Simulation summary

r2SCAN+rVV10 run on N2S3Cl (C2/m) finished: net spin moment = 0.0 μB/atom
r2SCAN run on Be3SiB2 (P42/nmc) finished: atomic volume = 9 Å³ per atom
r2SCAN+rVV10 run on TlH3Br4 (R-3c), (10-10) surface finished: VBM depth below vacuum = 6.5 eV
r2SCAN run on TiMo3Sn2 (P3m1) finished: atomic volume = 21 Å³ per atom
DD-r2SCANH run on aragonite CaCO3 finished: smallest vertical gap relative to the band gap E_g, both from DD-r2SCANH = 0.01 eV
r2SCAN run on PtAs2O6(0001) surface (P-31m) (remark: may be polar) finished: surface energy σ = 1.3 J/m2
r2SCAN+rVV10 run on Ca2Si (Fm-3m) finished: net spin moment = 0.0 μB/atom
r2SCAN+rVV10 run on Au4(Se2)2(S2O6)Se2 (P-1) finished: theoretical density = 6.31 g/cm^3, energy relative to competing phases = 28 meV per atom, cohesive energy per atom = 3.57 eV/atom
G0W0 with the Bethe-Salpeter equation (from r2SCAN) run on Hf9Zr5Ge2O32 (P-42m) finished: calculated G0W0+BSE optical gap = 5.54 eV, calculated excitonic binding energy entering the optical bandgap = 0.88 eV
r2SCAN run on Ta8Sn (P-3m1) finished: calculated energy gap = 0.0 eV
HSE06+D3 run on Cu3SnO5 (P1) finished: calculated energy gap = 2.6 eV
r2SCAN run on Hf3NbH8 (Pm-3m) finished: theoretical density = 10.41 g/cm^3, energy relative to competing phases = 16 meV per atom, cohesive energy per atom = 4.14 eV/atom, density of states at the Fermi level = 0.40 per eV per atom